Computed values

Calculations on wz-Al0.67Sc0.33N containing substitutional C and O at anion-site fractions of 4.17% and 4.17%, respectively (stress-free, one quasi-random Al32Sc16C2N44O2 cell, uniform polarization reversal through the layered hexagonal structure) with DFT-PBEsol (remark: the same calculation in r2SCAN+rVV10 missed its lab check; real films switch at far lower fields) yield an intrinsic coercive field from the path's steepest slope (forward) of 9.3 MV/cm and an intrinsic coercive field from the path's steepest slope (backward) of 5.8 MV/cm.
Calculations on the reaction O-H* + Ta(NMe2)5 → O-Ta(NMe2)4* + HNMe2 (first ligand exchange) on monoclinic ZrO2(-111) surface, hydroxylated to 2.3 terminal OH nm⁻² and 2.3 bridging OH nm⁻², with 2.3 H2O nm⁻² (1.33 nm² cell) with RPBE//r2SCAN+rVV10 (remark: r2SCAN+rVV10 missed its lab check on barriers; the path ends above the lowest product, and the step's own rise may be far lower) yield an overall barrier (largest rise from any state to a later one, desorption included) of 2.00 eV.
Calculations on an O atom (bonded to 1 Al at 1.76 Å, 1 Ga at 1.81 Å and 1 Zn at 2.04 Å; 4.7 Å from the defect's centre; 0.1 Å into the amorphous InGaZnO4 from the interface) at an O vacancy (charge 0; 0.2 Å into the amorphous InGaZnO4 from the interface) in a stack of all-amorphous Al2O3-on-InGaZnO4 stack with DFT-HSE06 (remark: one small model of the interface) yield an intrinsic-atomic-orbital (IAO) charge of O (ground state) of -0.95 e.
With rev-vdW-DF2, we obtain for an isolated Sb atom on TiN(111) capped with a complete layer of O on the lattice sites of the next N layer (remark: the same calculation in r2SCAN+rVV10 missed its lab check on barriers; an idealized termination) a hopping diffusion barrier in the easiest direction of 0.215 eV.